First-principles data

4H-SiC [P63mc], Al on Si's site next to Sc on Si's site, 4H polytype, charge -1, spin 1/2, on the hexagonal site of Si and the quasi-cubic site of Si, about Cs symmetry, nucleus: Sc with 4 C at 2.09 to 2.17 Å, part of the defect, 2.14 Å from the atom with the most spin / r2SCAN on HSE06 geometries (remark: not checked against measurements; the sign means little, as η is near 1) / nuclear quadrupole coupling constant of ⁴⁵Sc: 12.7 MHz
Al2Sc [No. 227], freestanding 1.83 nm (100) film, 19 atomic layers, Al-terminated on both faces, 300 K, current along the less conductive in-plane <110> axis / PBEsol on rescaled r2SCAN geometries (remark: not checked against measurements) / G_ball/W (ΔE_F = -0.2 eV): 9.65 G₀/nm / G_ball/W (ΔE_F = -0.1 eV): 9.27 G₀/nm / G_ball/W (ΔE_F = +0.1 eV): 8.15 G₀/nm / G_ball/W (ΔE_F = +0.2 eV): 8.05 G₀/nm
bixbyite In2O3, complex of a magnesium atom occupying an indium lattice site and a nitrogen atom occupying an oxygen lattice site, charge +1, spin 1/2, on the In site with 6 O at a mean 2.19 Å, about C1 symmetry, nucleus: Mg with 5 O at 2.02 to 2.12 Å and 1 N at 2.34 Å, part of the defect, 2.34 Å from the atom with the most spin / HSE06 (remark: the isotropic part lacks core polarization) / ²⁵Mg isotropic hyperfine coupling constant: 4.84 MHz / anisotropic ²⁵Mg hyperfine coupling constant b (A∥ = a + 2b): -0.31 MHz
monoclinic ZrO2 [P21/c], Mn on Zr's site, charge -1, spin 2, about C1 symmetry, nucleus: Mn with 6 O at 1.89 to 2.28 Å, part of the defect and with the most spin / DD-PBE0 on HSE06 geometries (remark: transition-metal guests' couplings missed their lab check; the orbital term is left out, and may be large) / A_iso(⁵⁵Mn): -124 MHz / dipolar part T of the ⁵⁵Mn hyperfine interaction (A∥ = a_iso + 2T): 30.1 MHz
gas-phase dissociative ionization e⁻ + MoCpF2 → MoF2⁺ + Cp + 2 e⁻ / CCSD(T)//ωB97X-D3(BJ) (remark: not checked against measurements; a ground state's spin is unsure) / thermochemical reaction threshold ΔE(0 K): 12.51 eV
TiSi2(C54)(001), rearranged from the bare surface, at 11.5 adsorbed N per nm², 1.57 nm² supercell / r2SCAN+rVV10 (remark: a rebuilt layer, which a real surface needn't reach) / mean Bader charge before modification of surface Si bonded to 1 N of the added atoms: -0.64 e / post-modification mean Bader charge of surface Si bound to 1 added N: 0.38 e / mean length of the intact back bonds to Si, Ti before the modification (surface Si bonded to 1 N of the added atoms): 2.634 Å / mean length of the intact back bonds to Si, Ti after the modification (surface Si bonded to 1 N of the added atoms): 2.653 Å
non-crystalline Ga2O3, Ga atom (bonded to 4 O; to 5 O without the defect; 2.25 Å from the defect) at an O vacancy (charge 0; the missing O was bonded to 3 Ga; nearest metals Ga at 1.4 Å, Ga at 1.8 Å, Ga at 2.2 Å, Ga at 2.8 Å and Ga at 3.0 Å) / r2SCAN (remark: not checked against measurements; a learned potential made the glass; with the core hole its sign may differ) / initial-state Ga 1s binding energy relative to the average for gallium in the defect-free film: 0.49 eV / initial-state chemical shift of the Ga 1s XPS binding energy from the same atom's defect-free value: 0.49 eV
gaseous NHiPr, name: isopropylaminyl radical / G0W0@ωB97X-D3(BJ)//ωB97X-D3(BJ) (remark: not checked against measurements) / IE of occupied level 1, numbered from the top with degenerate levels merged: 10.4 eV / IE of occupied level 2, numbered from the top with degenerate levels merged: 11.0 eV / IE of occupied level 3, numbered from the top with degenerate levels merged: 12.7 eV / IE of occupied level 4, numbered from the top with degenerate levels merged: 13.3 eV / IE of occupied level 5, numbered from the top with degenerate levels merged: 13.5 eV / IE of occupied level 6, numbered from the top with degenerate levels merged: 14.1 eV
amorphous In-Ga-Zn-O (In:Ga:Zn = 4:1:1), In atom (with a share of the trapped electrons; neighbours O at 2.13, 2.18, 2.19, 2.28 and 2.36 Å; nearest metal In at 2.92 Å; 2.16 Å from the defect) at an O vacancy (charge 0; the missing O was bonded to 4 In; nearest metals In at 1.9 Å, In at 2.2 Å, In at 2.3 Å, In at 2.7 Å and In at 3.9 Å) / r2SCAN (remark: such values missed their lab check, which had only other elements; a learned potential made the glass) / ¹¹⁵In NMR quadrupolar coupling parameter C_Q: 203 MHz / quadrupole asymmetry parameter η: 0.49
Ti2CN [No. 141], vacancy-mediated chromium diffusion, ordered-alloy cell, substitutional defect at Ti as a complex with a Ti monovacancy / RPBE on r2SCAN geometries (remark: not checked against measurements; activation energies built on it missed their lab check) / migration energy for three-dimensional diffusion: 3.88 eV / maximum saddle-point energy of the dopant-moving jumps, with the lowest dopant–vacancy pair as zero: 3.55 eV
cubic SrTiO3, iridium atom occupying a titanium lattice site / G₀W₀@r2SCAN + r2SCAN relaxation energies (remark: spin-orbit coupling matters here, and is left out; less sure for a partly filled d or f shell; a charge may not be stable; the host's gap is unsure; not converged with the cell's size; not checked against measurements) / E(1-/0) - E_VBM: 1.79 eV
TiAl3 [No. 139], D0₂₂, [110] uniaxial-stress tension (transverse and shear stresses zero) / r2SCAN (remark: run without spin, though a magnetic state lies lower at the highest stress) / deformation energy ΔE at 15% strain in tension: 192.8 meV per atom / deformation energy ΔE at 17.5% strain in tension: 241.7 meV per atom / deformation energy ΔE at 20% strain in tension: 289.9 meV per atom
Si3H8* dissociating into SiH3SiHSiH3* and H* on Ru/Si-terminated RuSi (CsCl type) (110) precovered with 2.1 trimethylenemethane per square nanometre, 0.97 nm² cell, tmm: trimethylenemethane / harmonic transition-state theory on r2SCAN+rVV10//rev-vdW-DF2 (remark: the same calculation in rev-vdW-DF2 missed its lab check on clean surfaces' barriers; the surface itself rearranges; a bond is so stretched that an adsorbate may be little more than its pieces; the layer rearranges into a higher form than its reference, and a lower one may exist; the barrier may be far too high, as the path may not begin at the reactant's lowest pose) / log10 of the backward rate constant in site⁻¹ s⁻¹ at 300 °C and unit coverages: 5.5
bixbyite Y2O3, manganese atom occupying an yttrium lattice site, charge -1, spin 5/2, on the Y site with 6 O at a mean 2.28 Å, about S6 symmetry, nucleus: Mn with 6 O at 2.30 Å, part of the defect and with the most spin / PBEsol on HSE06 geometries / N↑ − N↓ in the atom's Voronoi cell: 4.592 electrons
F-substituted GaN (P63mc, N-site dopant fraction 2.78%, dopant concentration 1.2×10²¹ cm⁻³), dopants neutral and periodically arranged, cell fixed at undoped r2SCAN, Wyckoff site symmetry m, no SOC / r2SCAN (remark: not checked against measurements; another form is close in energy, and other methods may prefer it; the conduction band edge is ill-defined) / ΔE of the lowest split CBM level (doped minus undoped): -1.512 eV / spectral weight of the lowest sublevel of the split CBM: 24 % / change in energy on doping of the second-lowest level arising from the conduction band edge splitting: 0.393 eV / spectral weight (split conduction band edge, 2nd-lowest level): 72 %
bare GaN(10-10), band of the Hf-N stretch of N bonded to two C and Hf (mixed with the rock of CH3 bonded to N; one mode per cell) at the reacting site after the step Hf(NMe2)4 → Hf(NMe2)3* + NMe2*, 1.0 nm² cell / rev-vdW-DF2 (remark: the product may have lower forms) / wave number (harmonic): 500 cm-1
substitutional W on the Al site at the NiAl(110)/Ru(0001) coincidence interface, Γ = 1/0.93 atoms/nm², 8:15 interface supercell, twisted by 30°, Ru lattice strained -0.2% and -2.2% / PBEsol (remark: not checked against measurements; an idealized interface, with no sites tried inside the Ru) / minimum segregation energy over all sites, relative to a substitutional site in bulk NiAl (negative if bound): -0.68 eV
decomposition CH3OH* → CH3* + OH* on MoSi2(110) (tetragonal, Mo/Si-terminated) / harmonic transition-state theory on optB88-vdW//rev-vdW-DF2 (remark: the same calculation in rev-vdW-DF2 missed its lab check on barriers) / log10(k_1/s⁻¹), forward step, T = 200 °C: -1.6 / log10(k_1/s⁻¹), forward step, T = 300 °C: 1.1 / log10(k_1/s⁻¹), forward step, T = 400 °C: 3.0 / log10 of the backward rate constant in site⁻¹ s⁻¹ at 300 °C and unit coverages: -5.1 / log10 of the probability of reaction per surface impingement from the gas at 300 °C: -7.7
monoclinic HfO2, complex of a calcium atom occupying a hafnium lattice site and a sulfur atom occupying an oxygen lattice site, charge +1, spin 1/2, on the O site with 3 Hf at a mean 2.08 Å, about C1 symmetry, nucleus: O with 3 Hf at 2.04 to 2.13 Å, 2.62 Å from the atom with the most spin / HSE06 (remark: this charge is never the stable one) / site-projected net spin of p character (PAW sphere): 0.027 electrons
an S vacancy with added H near the interface of amorphous HfO2 on monolayer WS2, 1.5 Å into the monolayer WS2 from interface 1 / HSE06+D3(BJ) (remark: one site in one model; the passivant doesn't stay bonded at the defect; its depth differs with its charge; not checked against measurements) / binding energy (positive if bound) relative to interstitial H 0.4 Å into the monolayer WS2 (Fermi level at the VBM of monolayer WS2): 0.12 eV / binding energy (positive if bound) relative to interstitial H 0.4 Å into the monolayer WS2 (Fermi level at mid-gap of monolayer WS2): 0.12 eV / binding energy (positive if bound) relative to interstitial H 0.4 Å into the monolayer WS2 (Fermi level at the CBM of monolayer WS2): 0.44 eV
a-In-Zn-O (cation ratio In:Zn = 5:1), O atom (bonded to 3 In; 3.29 Å from the defect) at an O vacancy (charge +2; the missing O was bonded to 3 In; nearest metals In at 2.2 Å, In at 2.4 Å, In at 2.7 Å, Zn at 2.9 Å and In at 3.4 Å) / LAK on r2SCAN geometries (remark: such values missed their lab check; a learned potential made the glass) / ¹⁷O quadrupole coupling constant (C_Q): 4.13 MHz
amorphous In-Ga-Zn-O (In:Ga:Zn = 3:1:1), Zn atom (neighbours O at 1.92, 1.96, 2.06, 2.23 and 2.23 Å; nearest metal Ga at 2.92 Å), melt-quench model no. 7, without defects / r2SCAN ΔSCF (remark: not checked against measurements; a learned potential made the glass) / Zn 2p core-level shift (CLS) from the mean Zn binding energy in the pristine film: 0.31 eV
bare TiN(100) surface, ordered monolayer of the sulfonic acid C10H5F17O3S (R-SO3H → RSO3* + ½ H2, R = 1H,1H,2H,2H-perfluorodecyl) / optB88-vdW on rev-vdW-DF2 geometries (remark: not checked against measurements; a small difference, which magnifies errors) / incremental reaction energy per added molecule (2.80 → 3.20 nm⁻², negative if exothermic): -3.9 eV / incremental reaction energy per added molecule (3.20 → 3.74 nm⁻², negative if exothermic): -4.4 eV
pre-reactive complex for gas-phase ligand exchange between HfH2I2 and AlH3 to form HfH3I and AlH2I, spin-zero state / ωB97X-D3(BJ) / ΔS with respect to the free reactants at 298 K and 1 bar: -155.5 J/(mol K) / Hf–Al distance for the extra bond between the two reactants: 2.63 Å / Mayer bond order of the extra hafnium–aluminum bond connecting the two reactant fragments: 0.57 / Hf–H distance for the extra bond between the two reactants: 2.11 Å / Mayer bond order of the extra hafnium–hydrogen bond connecting the two reactant fragments: 0.33 / H–Al distance for the extra bond between the two reactants: 1.69 Å